{"compound": "VSe₄", "space_group": "C2/c", "method": "r²SCAN+rVV10", "calculated density [g/cm³]": 4.75, "energy of cohesion [eV/atom]": 3.62}
{"compound": "TmIr₂B₂", "space_group": "Fddd", "method": "DFT-PBE", "calculated density [g/cm³]": 13.15, "energy above the convex hull of competing phases [meV atom⁻¹]": -30, "density of states at the Fermi level [per eV per atom]": 0.43}